Within r²SCAN ΔSCF on r²SCAN+rVV10 geometries, a Sn atom (bonded to 4 Cl, and to O of the surface) of intact adsorbed SnCl4 on α-cristobalite SiO2(101) with 2.4 OSiMe3 and 2.4 OH per nm² (coverage 0.61 per nm²) (remark: not checked against measurements; one of several forms of this termination; less sure, as electrons probably drifted into a level that the hole pulls down) is found to have a shift in Sn 3d5/2 core ionisation energy relative to tin attached to 4 Cl in SnCl$_4$ gas of -1.75 eV and a final-state component ΔE$_{final}$ of the Sn 3d5/2 shift from Sn bonded to 4 Cl in SnCl$_4$ gas of -0.93 eV.